According to HSE06 with spin-orbit coupling, orthorhombic barium dibromide (on the r2SCAN+rVV10 structure) has a calculated least direct gap of 5.16 eV.

According to B3LYP, rock-salt hafnium(III) nitride in Fm-3m has a formation energy of -1.7 eV/atom. When it is measured, the formation enthalpy is -88.2 kcal/mol (B1, 298 K).